ScGeSe3 in Cmc21 / r2SCAN (remark: doubtful: it includes the strain energy of another functional's geometry) / formation energy -1.03 eV/atom
Ag2AuGaF6 in C2/m / r2SCAN / formation energy -1.79 eV/atom
Sr2ScNbO6 in R-3 / SevenNet-l3i5 (machine-learned potential) / formation energy -3.09 eV/atom
SrSnO3 in Imma / vdW-DF-C09 / formation energy -2.58 eV/atom
Ta2CoRu5 in I4/mmm / r2SCAN / formation energy -0.16 eV/atom
GaBNAs in P-6m2 / SevenNet-0+D3(BJ) (machine-learned potential) (remark: doubtful: it relaxed to a cell whose proportions differ from the given one's by over 8%) / formation energy 0.18 eV/atom
CaLaAuGa in F-43m / r2SCAN / formation energy -0.72 eV/atom
C15 ZrCr2 in Fd-3m / LDA / formation energy -0.03 eV/atom
Ti2V3Pd in R-3m / r2SCAN / formation energy -0.17 eV/atom
TiMoRu6 in P4/mmm / BLYP (remark: doubtful: it includes the strain energy of another functional's geometry) / formation energy -0.05 eV/atom
CdSnP2 chalcopyrite / PBEsol / formation energy -0.09 eV/atom; vs measured: formation enthalpy -89.8 kJ/mol
NaLiAgAs in F-43m / LDA / formation energy -0.40 eV/atom
AuCu2PSe4 in I-42m / HSE06 / formation energy -0.18 eV/atom
AlGaS2 in Cm / rVV10 / formation energy -0.87 eV/atom
Cu3AuInSn in P3m1 / r²SCAN+SOC (remark: doubtful: it includes the strain energy of another functional's geometry) / formation energy 0.08 eV/atom
Sr2Sc2O5 in C2/m / r²SCAN+D3(BJ) (remark: doubtful: it includes the strain energy of another functional's geometry) / formation energy -3.47 eV/atom